Calculated properties

Formula, Space group, Theory, Result
InGaAlTe₄, I4̄, DFT-PBEsol, calculated density 5.306 g/cm3; average nearest-neighbour interatomic distance 2.682 angstrom; lattice constant a 6.753 angstrom; c-axis length 9.909 angstrom; mean separation ⟨d⟩ between indium and its 4 closest neighbors 2.977 angstrom; mean separation ⟨d⟩ between gallium and its 4 closest neighbors 2.643 angstrom
Ba8ZnHg3As2P6, P1, DFT-PBEsol, calculated density 5.864 g/cm3; average nearest-neighbour interatomic distance 2.836 angstrom; lattice constant a 8.738 angstrom; b-axis length 8.886 angstrom; c-axis length 9.085 angstrom; mean separation ⟨d⟩ between mercury and its 4 closest neighbors 2.772 angstrom
MgCdHgZnS₄, I4̄, DFT-PBEsol, calculated density 4.826 g/cm3; average nearest-neighbour interatomic distance 2.393 angstrom; lattice constant a 5.687 angstrom; c-axis length 11.30 angstrom; mean separation ⟨d⟩ between magnesium and its 4 closest neighbors 2.440 angstrom; mean separation ⟨d⟩ between cadmium and its 4 closest neighbors 2.521 angstrom
Ga₄Fe₄N, I4/mmm, DFT-PBEsol, calculated density 8.110 g/cm3; average nearest-neighbour interatomic distance 2.094 angstrom; lattice constant a 5.872 angstrom; c-axis length 6.133 angstrom; mean Fe NN distance 2.140 angstrom; mean Ga NN distance 2.148 angstrom
Sr₃CoRh₂Ir₃Ge₆, F222, DFT-r2SCAN, calculated density 9.048 g/cm3; average nearest-neighbour interatomic distance 2.583 angstrom; lattice constant a 5.894 angstrom; b-axis length 10.85 angstrom; c-axis length 17.68 angstrom; mean separation ⟨d⟩ between rhodium and its 4 closest neighbors 2.467 angstrom
Ba8CaSe3Te6, P31m, DFT-HSE06, calculated density 4.944 g/cm3; average nearest-neighbour interatomic distance 3.339 angstrom; lattice constant a 8.365 angstrom; c-axis length 11.87 angstrom; mean separation ⟨d⟩ between calcium and its 6 closest neighbors 3.252 angstrom; mean separation ⟨d⟩ between barium and its 6 closest neighbors 3.442 angstrom
Sc₄BiSbS₂, C2/c, DFT-r2SCAN, calculated density 5.362 g/cm3; average nearest-neighbour interatomic distance 2.722 angstrom; lattice constant a 7.842 angstrom; b-axis length 13.86 angstrom; c-axis length 7.634 angstrom; conventional unit cell angle β 120.9 °
Cd4Se2STe, Cm, DFT-r2SCAN, calculated density 5.397 g/cm3; average nearest-neighbour interatomic distance 2.629 angstrom; lattice constant a 16.14 angstrom; b-axis length 4.377 angstrom; c-axis length 7.558 angstrom; conventional unit cell angle β 117.9 °